Calculated properties

Calculations on NaAuSb [No. 216] with r²SCAN yield a D_calc of 7.92 g/cm³, a signed distance to the hull of all other phases (positive above) of 77 meV atom⁻¹, an E_coh of 2.70 eV atom⁻¹ and a total density of states (TDOS) at EF of 0.47 per eV per atom.

Calculations on RbCdAs3O6 [No. 57] with r²SCAN yield a D_calc of 4.01 g/cm³, a signed distance to the hull of all other phases (positive above) of 40 meV atom⁻¹ and an E_coh of 3.89 eV atom⁻¹.

Calculations on V2O5 [No. 35] with r²SCAN+rVV10 yield a D_calc of 3.55 g/cm³, a signed distance to the hull of all other phases (positive above) of 38 meV atom⁻¹ and an E_coh of 5.91 eV atom⁻¹. Experimentally, V2O5 (Pmmn) has a density of 3.357 g/cm³ and a cohesive energy of 5.6292 eV per atom (0 K).

Calculations on ordered TlI0.5Cl0.5 [No. 225] with r²SCAN+rVV10 yield a D_calc of 7.36 g/cm³, a signed distance to the hull of all other phases (positive above) of 39 meV atom⁻¹ and an E_coh of 2.80 eV atom⁻¹.

Calculations on InS [No. 139] with r²SCAN yield a D_calc of 5.46 g/cm³, a signed distance to the hull of all other phases (positive above) of 44 meV atom⁻¹ and an E_coh of 3.34 eV atom⁻¹. In the lab, InS (Pnnm) shows a density of 5.18 g/cm³.

Calculations on Ba3Si2S [No. 65] with r²SCAN yield a D_calc of 4.17 g/cm³, a signed distance to the hull of all other phases (positive above) of 56 meV atom⁻¹, an E_coh of 4.17 eV atom⁻¹ and a total density of states (TDOS) at EF of 0.26 per eV per atom.

Calculations on Si2PH [No. 62] with r²SCAN yield a D_calc of 1.97 g/cm³, a signed distance to the hull of all other phases (positive above) of 35 meV atom⁻¹ and an E_coh of 3.82 eV atom⁻¹.

With r²SCAN+rVV10, we obtain for Bi2GeTe4 [No. 166] a D_calc of 7.24 g/cm³, a signed distance to the hull of all other phases (positive above) of 23 meV atom⁻¹ and an E_coh of 2.93 eV atom⁻¹. In experiments on it, the density is 7.512 g/cm³ (trigonal, X-ray density).

Calculations on SrAl2TiO6 [No. 63] with r²SCAN yield a D_calc of 3.78 g/cm³, a signed distance to the hull of all other phases (positive above) of 101 meV atom⁻¹ and an E_coh of 6.35 eV atom⁻¹.

Calculations on LiMg2ReO6 [No. 146] with r²SCAN yield a D_calc of 5.44 g/cm³, a signed distance to the hull of all other phases (positive above) of 53 meV atom⁻¹ and an E_coh of 5.29 eV atom⁻¹.

With r²SCAN, we obtain for V5NiGe2 [I4/mcm] a D_calc of 7.13 g/cm³, a signed distance to the hull of all other phases (positive above) of 24 meV atom⁻¹, an E_coh of 4.82 eV atom⁻¹ and a total density of states (TDOS) at EF of 0.59 per eV per atom.

With r²SCAN, we obtain for SrIrN [No. 131] a D_calc of 8.76 g/cm³, a signed distance to the hull of all other phases (positive above) of -127 meV atom⁻¹, an E_coh of 5.29 eV atom⁻¹ and a total density of states (TDOS) at EF of 0.26 per eV per atom.

Calculations on Ba2Ir [Fm-3m] with r²SCAN+rVV10 yield a D_calc of 7.68 g/cm³, an E_coh of 4.19 eV atom⁻¹ and a total density of states (TDOS) at EF of 0.75 per eV per atom.

With r²SCAN, we obtain for ScTiNi2P2 [No. 11] a D_calc of 5.76 g/cm³, a signed distance to the hull of all other phases (positive above) of 19 meV atom⁻¹, an E_coh of 5.32 eV atom⁻¹ and a total density of states (TDOS) at EF of 0.38 per eV per atom.

Calculations on Th4SbTe3 [No. 221] with r²SCAN yield a D_calc of 9.36 g/cm³, a signed distance to the hull of all other phases (positive above) of 54 meV atom⁻¹, an E_coh of 5.29 eV atom⁻¹ and a total density of states (TDOS) at EF of 0.83 per eV per atom.

With r²SCAN+rVV10, we obtain for Pb2SiSe4 [No. 62] a D_calc of 6.47 g/cm³, a signed distance to the hull of all other phases (positive above) of 61 meV atom⁻¹ and an E_coh of 3.67 eV atom⁻¹.